formula & symmetry & case & theory & remark & result \\
\hline
ordered Mg$_{0.4}$Cd$_{0.6}$S$_{0.8}$Te$_{0.2}$(11$\bar{2}$0) slab & R3m & 6.3 Å thick layer & r2SCAN meta-GGA & - & CBM depth below vacuum 3.67 eV \\
IrNiSe4 & C2/m & - & r2SCAN+rVV10 & - & DOS within ~0.2 eV of E$_{F}$ 0.366 states/eV per atom \\
TiMnRhCo & F-43m & - & BEEF-vdW & - & DOS within ~0.2 eV of E$_{F}$ 0.446 states/eV per atom; avg. Fermi velocity v$_{F}$ 3.088 10⁵ m/s; spin polarisation near the Fermi level 25.27 %; largest on-site spin moment 3.452 Bohr magnetons \\
Sc3Te4 & Pbam & neutral Te vacancy (4-fold site), 28-atom cell, Sc-rich & MS0 & doubtful: it includes the strain energy of another functional's geometry & formation energy 1.36 eV \\
MnNiZn6 & P4/mmm & - & OFR2 & - & magnetization M 0.37 Bohr magnetons per atom \\
AuAgIn & P3m1 & Pb replacing In (Pb$_{In}$) (site 4 of 4), 1 in every 16 substituted & TM & - & DOS within ~0.4 eV of E$_{F}$ 0.297 states/eV per atom \\
P$_{2}$Se & P2$_{1}$/m & S replacing P (S$_{P}$) (next to 3 P), 1 in every 16 substituted & SevenNet-0+D3(BJ) (machine-learned potential) & - & energy of substitution 0.05 eV \\
TiVWMn & F-43m & (110) surface, 8.5 Å film & r2SCAN meta-GGA & - & work function 4.63 eV \\
MgRh$_{2}$Ni(100) slab & I$\bar{4}$m2 & 5.6 Å thick layer & r2SCAN meta-GGA & doubtful & DOS within ~0.2 eV of E$_{F}$ 1.298 states/eV per atom \\
Ru$_{5}$Ni$_{3}$ & P3m1 & - & r2SCAN meta-GGA & - & volume per atom 12.6 Å³ per atom \\
MnFe$_{7}$(100) slab & Cmmm & 6.9 Å thick layer & HSE12s & doubtful & work function 3.37 eV \\
ordered Ba$_{0.5}$Sr$_{0.5}$Pt$_{4}$B & P6/mmm & neutral Pt antisite on the B site (Pt$_{B}$), 36-site supercell, all Δμ = 0 relative to the elemental phases & HSE06 hybrid DFT & doubtful: it includes the strain energy of another functional's geometry & formation energy 3.48 eV \\
Be2Si2P3As & C2 & Te substituting for As, 1 in 6 & HSE06 hybrid DFT & - & calculated maximum gap around the Fermi energy 1.509 eV; calculated HOMO-LUMO energy gap ΔE$_{HL}$ 0.000 eV \\
PtNb$_{2}$S$_{4}$Se$_{2}$ & C2/m & neutral S vacancy (V$_{S}$) (next to 3 Nb), simulation box of 27 atoms & r2SCAN meta-GGA & - & DOS within ~0.4 eV of E$_{F}$ 0.260 states/eV per atom \\
ordered Hf$_{0.75}$Zr$_{0.25}$P & P3m1 & - & r2SCAN meta-GGA & - & lattice constant a 3.671 Å; c lattice constant 12.40 Å \\
ordered W$_{0.5}$Mo$_{0.5}$Al(110) slab & P4mm & 4.6 Å thick layer & HSE06 hybrid DFT & - & work function 4.49 eV \\